DFT results

[DFT-PBEsol] Gd4O7Pd (space group C2/m, monoclinic): average distance from the Gd site to the atoms in its nearest-neighbour shell = 2.444 Å
[DFT-PBEsol] CuGd2Zn2 (space group C2/m, monoclinic): average distance from the Gd site to the atoms in its nearest-neighbour shell = 3.267 Å